tetragonal RuNiCu (space group P4mm, No. 99) by PBEsol → c13 195.8 GPa, c33 279.7 GPa, c44 135.1 GPa, largest local spin magnetic moment μ_spin 0.298 Bohr magnetons, Poisson's ratio (Voigt–Reuss–Hill average) 0.335, longitudinal sound speed in the polycrystalline material 5.813 km/s
Sc2SeTe (space group R-3m) by PBEsol → c13 59.45 GPa, c33 124.2 GPa, c44 60.51 GPa, direction-averaged Drude plasma frequency 3.125 eV, Drude ħω_p (ab-plane component) 3.594 eV, intraband plasma frequency ω_p (E ∥ c) 1.861 eV